First-principles data

Within r2SCAN, wurtzite-derived Zn3MoN4 is found to have a lattice thermal conductivity in its best direction at 300 K by the Boltzmann equation in r2SCAN of 35.15 W/(m K).
zinc-blende CdTe (temperature: 300) was studied in r2SCAN, where its lattice thermal conductivity in its best direction at 300 K by the Boltzmann equation in r2SCAN equals 6.18 W/(m K), its mean lattice thermal conductivity with one isotope of each element at 300 K by the Boltzmann equation in r2SCAN equals 6.31 W/(m K), its share of the heat-carrying phonons' scattering that is by four-phonon collisions at 300 K by the Boltzmann equation in r2SCAN equals 29.3 %, its free path beyond which half of the heat is carried at 300 K by the Boltzmann equation in r2SCAN equals 186.6 nm, its lattice thermal conductivity along a at 300 K by the Boltzmann equation in r2SCAN equals 6.18 W/(m K) and its lattice thermal conductivity along b at 300 K by the Boltzmann equation in r2SCAN equals 6.18 W/(m K). Experimentally, it has a thermal conductivity of 6.2 W/(m K).
Within r2SCAN, MgZn4S5 (space group I-4) (temperature: 300) is found to have a lattice thermal conductivity in its best direction at 300 K by the Boltzmann equation in r2SCAN of 20.32 W/(m K), a mean lattice thermal conductivity with one isotope of each element at 300 K by the Boltzmann equation in r2SCAN of 20.84 W/(m K), a share of the heat-carrying phonons' scattering that is by four-phonon collisions at 300 K by the Boltzmann equation in r2SCAN of 12.0 %, a free path beyond which half of the heat is carried at 300 K by the Boltzmann equation in r2SCAN of 303.6 nm, a lattice thermal conductivity along a at 300 K by the Boltzmann equation in r2SCAN of 20.32 W/(m K) and a lattice thermal conductivity along b at 300 K by the Boltzmann equation in r2SCAN of 20.32 W/(m K).
O7 Sn2 Sr3 (space group Cmc2_1) (temperature: 300) was studied in r2SCAN, where its lattice thermal conductivity in its best direction at 300 K by the Boltzmann equation in r2SCAN equals 2.88 W/(m K), its mean lattice thermal conductivity with one isotope of each element at 300 K by the Boltzmann equation in r2SCAN equals 2.50 W/(m K), its share of the heat-carrying phonons' scattering that is by four-phonon collisions at 300 K by the Boltzmann equation in r2SCAN equals 13.3 %, its free path beyond which half of the heat is carried at 300 K by the Boltzmann equation in r2SCAN equals 27.1 nm, its lattice thermal conductivity along a at 300 K by the Boltzmann equation in r2SCAN equals 2.09 W/(m K) and its lattice thermal conductivity along b at 300 K by the Boltzmann equation in r2SCAN equals 2.52 W/(m K).
Li7 O6 Ta1 (space group R3) was studied in r2SCAN, where its lattice thermal conductivity in its best direction at 300 K by the Boltzmann equation in r2SCAN equals 4.68 W/(m K).
Within r2SCAN, Ge1 In2 Se1 (space group I-42d) is found to have a lattice thermal conductivity in its best direction at 300 K by the Boltzmann equation in r2SCAN of 6.20 W/(m K).
Hg1 Te3 Zn2 (space group Imm2) (temperature: 300) was studied in r2SCAN, where its lattice thermal conductivity in its best direction at 300 K by the Boltzmann equation in r2SCAN equals 2.78 W/(m K), its mean lattice thermal conductivity with one isotope of each element at 300 K by the Boltzmann equation in r2SCAN equals 2.31 W/(m K), its share of the heat-carrying phonons' scattering that is by four-phonon collisions at 300 K by the Boltzmann equation in r2SCAN equals 24.9 %, its free path beyond which half of the heat is carried at 300 K by the Boltzmann equation in r2SCAN equals 96.7 nm, its lattice thermal conductivity along a at 300 K by the Boltzmann equation in r2SCAN equals 2.78 W/(m K) and its lattice thermal conductivity along b at 300 K by the Boltzmann equation in r2SCAN equals 2.00 W/(m K).
perovskite KZnF3 (space group Pm-3m) was studied in r2SCAN, where its lattice thermal conductivity in its best direction at 300 K by the Boltzmann equation in r2SCAN equals 3.32 W/(m K).
Within r2SCAN, monazite-type BiPO4 (space group P21/c) is found to have a lattice thermal conductivity in its best direction at 300 K by the Boltzmann equation in r2SCAN of 1.79 W/(m K).
Within r2SCAN, BeSnAsP (space group I212121) (temperature: 300) is found to have a lattice thermal conductivity in its best direction at 300 K by the Boltzmann equation in r2SCAN of 25.69 W/(m K), a mean lattice thermal conductivity with one isotope of each element at 300 K by the Boltzmann equation in r2SCAN of 26.60 W/(m K), a share of the heat-carrying phonons' scattering that is by four-phonon collisions at 300 K by the Boltzmann equation in r2SCAN of 5.7 %, a free path beyond which half of the heat is carried at 300 K by the Boltzmann equation in r2SCAN of 346.3 nm, a lattice thermal conductivity along a at 300 K by the Boltzmann equation in r2SCAN of 25.37 W/(m K) and a lattice thermal conductivity along b at 300 K by the Boltzmann equation in r2SCAN of 25.69 W/(m K).
Within r2SCAN+rVV10, Bi2SeS2 (space group Pnma) (temperature: 300) is found to have a lattice thermal conductivity in its best direction at 300 K by the Boltzmann equation in r2SCAN of 2.02 W/(m K), a mean lattice thermal conductivity with one isotope of each element at 300 K by the Boltzmann equation in r2SCAN of 1.22 W/(m K), a share of the heat-carrying phonons' scattering that is by four-phonon collisions at 300 K by the Boltzmann equation in r2SCAN of 9.8 % and a free path beyond which half of the heat is carried at 300 K by the Boltzmann equation in r2SCAN of 17.6 nm.
Lu1 O3 Tl1 (space group P6_3cm) was studied in r2SCAN, where its lattice thermal conductivity in its best direction at 300 K by the Boltzmann equation in r2SCAN equals 5.86 W/(m K).
bismite (Bi2O3) was studied in r2SCAN+rVV10, where its lattice thermal conductivity in its best direction at 300 K by the Boltzmann equation in r2SCAN equals 2.56 W/(m K).
Within r2SCAN, O32 Pb8 Te5 U3 (space group P-1) is found to have a lattice thermal conductivity in its best direction at 300 K by the Boltzmann equation in r2SCAN of 1.69 W/(m K).
chalcopyrite LiGaTe2 (space group I-42d) was studied in r2SCAN, where its lattice thermal conductivity in its best direction at 300 K by the Boltzmann equation in r2SCAN equals 8.11 W/(m K).
Within r2SCAN, Cu1 In1 Se4 Zn2 (space group I-42m) is found to have a lattice thermal conductivity in its best direction at 300 K by the Boltzmann equation in r2SCAN of 8.28 W/(m K), a mean lattice thermal conductivity with one isotope of each element at 300 K by the Boltzmann equation in r2SCAN of 8.35 W/(m K), a share of the heat-carrying phonons' scattering that is by four-phonon collisions at 300 K by the Boltzmann equation in r2SCAN of 14.6 %, a free path beyond which half of the heat is carried at 300 K by the Boltzmann equation in r2SCAN of 120.8 nm, a lattice thermal conductivity along a at 300 K by the Boltzmann equation in r2SCAN of 8.23 W/(m K) and a lattice thermal conductivity along b at 300 K by the Boltzmann equation in r2SCAN of 8.23 W/(m K).
Within r2SCAN, B2 Er1 O6 Sc1 (space group R-3) is found to have a lattice thermal conductivity in its best direction at 300 K by the Boltzmann equation in r2SCAN of 8.56 W/(m K).
half-Heusler ScNiSb (space group F-43m) was studied in r2SCAN, where its lattice thermal conductivity in its best direction at 300 K by the Boltzmann equation in r2SCAN equals 14.39 W/(m K).
Within r2SCAN+rVV10, ScInS3 (space group Cmc21) is found to have a lattice thermal conductivity in its best direction at 300 K by the Boltzmann equation in r2SCAN of 8.38 W/(m K).
monoclinic GaAlO3 (space group C2/m) (temperature: 300) was studied in r2SCAN, where its lattice thermal conductivity in its best direction at 300 K by the Boltzmann equation in r2SCAN equals 36.11 W/(m K), its mean lattice thermal conductivity with one isotope of each element at 300 K by the Boltzmann equation in r2SCAN equals 26.75 W/(m K), its share of the heat-carrying phonons' scattering that is by four-phonon collisions at 300 K by the Boltzmann equation in r2SCAN equals 2.9 %, its free path beyond which half of the heat is carried at 300 K by the Boltzmann equation in r2SCAN equals 74.3 nm, its lattice thermal conductivity along a at 300 K by the Boltzmann equation in r2SCAN equals 19.45 W/(m K) and its lattice thermal conductivity along b at 300 K by the Boltzmann equation in r2SCAN equals 36.11 W/(m K).
Within r2SCAN, Be1 O2 Zn1 (space group Pna2_1) (temperature: 300) is found to have a lattice thermal conductivity in its best direction at 300 K by the Boltzmann equation in r2SCAN of 24.19 W/(m K), a mean lattice thermal conductivity with one isotope of each element at 300 K by the Boltzmann equation in r2SCAN of 24.15 W/(m K), a share of the heat-carrying phonons' scattering that is by four-phonon collisions at 300 K by the Boltzmann equation in r2SCAN of 4.0 %, a free path beyond which half of the heat is carried at 300 K by the Boltzmann equation in r2SCAN of 209.0 nm, a lattice thermal conductivity along a at 300 K by the Boltzmann equation in r2SCAN of 20.74 W/(m K) and a lattice thermal conductivity along b at 300 K by the Boltzmann equation in r2SCAN of 24.19 W/(m K).
Within r2SCAN, In1 S6 Y3 (space group Cmc2_1) is found to have a lattice thermal conductivity in its best direction at 300 K by the Boltzmann equation in r2SCAN of 3.37 W/(m K).
Sc2WO6 (space group P42/mnm) was studied in r2SCAN, where its lattice thermal conductivity in its best direction at 300 K by the Boltzmann equation in r2SCAN equals 10.46 W/(m K).
Within r2SCAN+rVV10, chalcopyrite Ga2AsP is found to have a lattice thermal conductivity in its best direction at 300 K by the Boltzmann equation in r2SCAN of 41.89 W/(m K).